Calculated properties

| compound | symmetry | system | functional | result |
|---|---|---|---|---|
| Pb3SnS4 | R-3m | at 2 GPa | HSE06 hybrid DFT | calculated energy gap 0.37 eV |
| La3GeS2 | P-3m1 | - | GGA-PBEsol | formation enthalpy -1.75 eV per atom |